Computed values

Q: What does r2SCAN shifted to the HSE06 gap give for BiLiO3 (#56)?
A: The real part of the refractive index for E ∥ a at 589 nm is 2.51, the refractive index n along [010] at λ = 589 nm is 2.46 and the refractive index for 589 nm light polarised parallel to the c-axis is 2.54.

Task: estimate the r2SCAN result for Sc8Ru2Ga (Imm2).
Answer: Sc 3d PDOS per atom integrated over occupied states 1.8, Sc 3d-band center vs. E_F (occupied states) -1.48 eV, Ru 4d PDOS per atom integrated over occupied states 7.5, Ru 4d-band center vs. E_F (occupied states) -2.14 eV, Ga 4s PDOS per atom integrated over occupied states 1.3 and Ga 4s-band center vs. E_F (occupied states) -6.68 eV